DFT results

PBE+D3(BJ) predicts that a sheet of Hf2ZrS4Te2 (C2/m) (2 layers) (remark: doubtful: the gap is so narrow that the bands may be inverted) has a hole effective mass (harmonic mean over directions) of 0.216 m_e.

PBE+D3(BJ) predicts that SbGaSe2Te (Cm, #8) has an electronic density of states near the Fermi level (within about 0.4 eV) of 0.294 states/eV per atom.

PET-OMat-S+D3(BJ) (machine-learned potential) gives a Ge_Bi center in LuBiAl2O6 (R3, #146) (1-in-4 replacement) a ΔE_sub of 1.19 eV.

PBE0 predicts that ZrSnS3Se (P3m1, #156) has a computed max. energy gap near E_F of 2.157 eV and a computed energy gap between occupied and unoccupied states of 2.157 eV.

DFT (LDA) gives K2Ba3Ca3 (R3m) an electronic density of states near the Fermi level (within about 0.4 eV) of 1.449 states/eV per atom.

DFT-PBE predicts that InNa3O2 (Pmmm, #47) has an electronic density of states near the Fermi level (within about 0.4 eV) of 0.252 states/eV per atom.

HSE06@PBE predicts that a (0 0 1)-oriented Ge2Si3 surface (C2/m, #12) (H-terminated 16.1 Å slab) has a computed minimum direct band gap of 1.638 eV.

DFT-PBEsol predicts that Pt substituting for Pd (12-fold site) in Pd5InAs (P4/mmm) (1 in 20) has a ΔE_sub of 0.16 eV.